DFT results

Sc3CoGa2 (Pnma) by r²SCAN -> Sc 3d partial density of states at the Fermi level per eV per Sc atom 0.54, Co 3d partial density of states at the Fermi level per eV per Co atom 0.56, Ga 4s partial density of states at the Fermi level per eV per Ga atom 0.009, Ga 4p partial density of states at the Fermi level per eV per Ga atom 0.32
Pt2Mg (Cmcm, no. 63) by r²SCAN -> Pt 5d partial density of states at the Fermi level per eV per Pt atom 0.46
Ca6Fe2Sn7 (C2/m) by r²SCAN -> Ca 3d partial density of states at the Fermi level per eV per Ca atom 0.19, Fe 3d partial density of states at the Fermi level per eV per Fe atom 0.82, Sn 5s partial density of states at the Fermi level per eV per Sn atom 0.019, Sn 5p partial density of states at the Fermi level per eV per Sn atom 0.21
ScCr2GeS6 (R3) by r²SCAN -> Sc 3d partial density of states at the Fermi level per eV per Sc atom 0.15, Cr 3d partial density of states at the Fermi level per eV per Cr atom 0.29, Ge 4s partial density of states at the Fermi level per eV per Ge atom 0.25, Ge 4p partial density of states at the Fermi level per eV per Ge atom 0.016, S 3p partial density of states at the Fermi level per eV per S atom 0.11
NiHfSi3 (Cmmm, no. 65) by r²SCAN -> Hf 5d partial density of states at the Fermi level per eV per Hf atom 0.34, Ni 3d partial density of states at the Fermi level per eV per Ni atom 0.11, Si 3p partial density of states at the Fermi level per eV per Si atom 0.098
La6As5Te (C2/m, no. 12) by r²SCAN+rVV10 -> La 5d partial density of states at the Fermi level per eV per La atom 0.32, La 4f partial density of states at the Fermi level per eV per La atom 0.039, As 4s partial density of states at the Fermi level per eV per As atom 0.001, As 4p partial density of states at the Fermi level per eV per As atom 0.052, Te 5s partial density of states at the Fermi level per eV per Te atom 0.001, Te 5p partial density of states at the Fermi level per eV per Te atom 0.039
AgZrB (Cmcm, no. 63) by r²SCAN -> Zr 4d partial density of states at the Fermi level per eV per Zr atom 0.59, Ag 4d partial density of states at the Fermi level per eV per Ag atom 0.042, B 2p partial density of states at the Fermi level per eV per B atom 0.081
FrGaGe (P-6m2) by r²SCAN -> Ga 4s partial density of states at the Fermi level per eV per Ga atom 0.00, Ga 4p partial density of states at the Fermi level per eV per Ga atom 0.012, Ge 4s partial density of states at the Fermi level per eV per Ge atom 0.00, Ge 4p partial density of states at the Fermi level per eV per Ge atom 0.031
LaUS3 (Pnma) by r²SCAN -> La 5d partial density of states at the Fermi level per eV per La atom 0.14, La 4f partial density of states at the Fermi level per eV per La atom 0.033, U 6d partial density of states at the Fermi level per eV per U atom 0.084, U 5f partial density of states at the Fermi level per eV per U atom 0.45, S 3p partial density of states at the Fermi level per eV per S atom 0.021
AgCu2Pd5 (I4/mmm, no. 139) by r²SCAN -> Pd 4d partial density of states at the Fermi level per eV per Pd atom 0.78, Cu 3d partial density of states at the Fermi level per eV per Cu atom 0.13, Ag 4d partial density of states at the Fermi level per eV per Ag atom 0.065
In13Ba7 (P-3m1, no. 164) by r²SCAN -> Ba 5d partial density of states at the Fermi level per eV per Ba atom 0.53, In 5s partial density of states at the Fermi level per eV per In atom 0.057, In 5p partial density of states at the Fermi level per eV per In atom 0.36
PtNi2Ti3 (P2/m, no. 10) by r²SCAN -> Ti 3d partial density of states at the Fermi level per eV per Ti atom 1.04, Ni 3d partial density of states at the Fermi level per eV per Ni atom 0.51, Pt 5d partial density of states at the Fermi level per eV per Pt atom 0.17
AlGa5Ti4 (P4/m, no. 83) by r²SCAN -> Ti 3d partial density of states at the Fermi level per eV per Ti atom 0.99, Ga 4s partial density of states at the Fermi level per eV per Ga atom 0.020, Ga 4p partial density of states at the Fermi level per eV per Ga atom 0.15, Al 3p partial density of states at the Fermi level per eV per Al atom 0.15
Al3IrSr (Imma, no. 74) by r²SCAN -> Sr 4d partial density of states at the Fermi level per eV per Sr atom 0.16, Ir 5d partial density of states at the Fermi level per eV per Ir atom 0.32, Al 3p partial density of states at the Fermi level per eV per Al atom 0.23
Nb2Se3 (C2/m, no. 12) by r²SCAN+rVV10 -> Nb 4d partial density of states at the Fermi level per eV per Nb atom 0.29, Se 4p partial density of states at the Fermi level per eV per Se atom 0.064
Y8P3OSe4 (R-3m, no. 166) by r²SCAN -> Y 4d partial density of states at the Fermi level per eV per Y atom 0.51, P 3p partial density of states at the Fermi level per eV per P atom 0.057, O 2p partial density of states at the Fermi level per eV per O atom 0.054, Se 4p partial density of states at the Fermi level per eV per Se atom 0.066